First-principles data

| Formula | Case | Method | Remark | Result |
|---|---|---|---|---|
| bare alpha-Al2O3 (0001) | Si atom (bonded to 4 Cl) of intact adsorbed SiCl4, coverage 0.73 per nm² | HSE06 ΔSCF on r2SCAN+rVV10 geometries | not checked against measurements; at best metastable, as a reacted form is lower | silicon 2p3/2 core-electron binding energy shift (ΔCEBE) from Si bonded to 4 Cl in gaseous SiCl4 -0.28 eV |
| ZrO2(-111) (monoclinic, clean surface) | Si atom (in H6NSi2; bonded to 3 H and N; one of 2 alike) of reacted trisilylamine (split into SiH3 (on O) and H6NSi2 (on Zr)), coverage 0.75 per nm² | PBEsol ΔSCF on r2SCAN+rVV10 geometries | not checked against measurements; other products may be lower | Si 2p3/2 core-level shift with respect to gaseous SiH3(NSi2H6) (its Si bound to 3 H and N) -1.37 eV |
| bare TiSi2 (001) substrate (C54 phase) | Si atom (in SiH3; bonded to 3 H, and to Si and Ti of the surface) of reacted Si2H6 (split into 2 × SiH3 (on Si and Ti)), coverage 0.64 per nm² | PBEsol ΔSCF on r2SCAN+rVV10 geometries | not checked against measurements; the thin slab distorts; the surface is metastable, as it has a lower form; other products may be lower | Si 2p3/2 core-level shift relative to Si bonded to 3 H and one Si in gas-phase Si2H6 after adding the work function of the adsorbate-free surface -2.71 eV |
| pristine aluminum (111) substrate | Si atom (bonded to 2 H and 2 Cl, and to Al of the surface) of intact adsorbed SiH2Cl2, coverage 0.91 per nm² | PBEsol ΔSCF on r2SCAN+rVV10 geometries | not checked against measurements; partly dissociated, with a bond stretched by over 18%; at best metastable, as a reacted form is lower | vacuum-referenced Si 2p3/2 binding-energy shift (work function of the adsorbate-free surface added) vs. gas-phase SiH2Cl2 (Si bonded to 2 H and 2 Cl) -4.27 eV |
| Si(100)-(2×1), with one OH and one H on each dimer, and every OH on the same side of the row | Si atom (in a molecule with no bond to the surface; bonded to N and 3 C) of intact adsorbed SiMe3(NMe2), coverage 0.85 per nm² | r2SCAN ΔSCF on r2SCAN+rVV10 geometries | not checked against measurements | Si 2p3/2 XPS chemical shift vs. Si bonded to N and 3 C in gas-phase DMATMS -0.41 eV; initial-state part of the Si 2p3/2 shift (relative to Si bonded to N and 3 C in gaseous SiMe3(NMe2)) 0.64 eV; final-state (screening) part of the Si 2p3/2 shift (relative to Si bonded to N and 3 C in gaseous SiMe3(NMe2)) -1.05 eV |
| dehydrated amorphous SiO2 surface exposing strained silicon atoms and bearing 1.4 free OH groups per square nanometer | Si atom (in C3H9Si; bonded to 3 C, and to O of the surface) of reacted SiHMe3 (split into C3H9Si (on O) and H (on Si)), coverage 0.69 per nm² | HSE06 ΔSCF on r2SCAN+rVV10 geometries | not checked against measurements; one small patch, and a learned potential made the glass; the surface is metastable, as it has a lower form; other products may be lower | core-level Si 2p3/2 binding-energy shift (relative to Si bonded to H and 3 C in gaseous SiHMe3) 0.60 eV |
| pristine ruthenium (0001) substrate | Si atom (in SiH; bonded to H, and to 3 Ru of the surface) of reacted SiH2 (split into SiH (on Ru) and H (on Ru)), coverage 0.99 per nm² | RPBE ΔSCF on r2SCAN+rVV10 geometries | not checked against measurements; other products may be lower | XPS chemical shift of Si 2p3/2 vs. Si bonded to 2 H in SiH2(g) (adsorbate-free surface work function added) -4.59 eV |
| pristine iridium (111) substrate | Si atom (bonded to N and 3 C) of intact adsorbed SiMe3(NMe2), coverage 0.98 per nm² | PBEsol ΔSCF on r2SCAN+rVV10 geometries | not checked against measurements | core-level Si 2p3/2 binding-energy shift (relative to Si bonded to N and 3 C in gaseous SiMe3(NMe2), after adding the adsorbate-free surface's work function) 0.49 eV |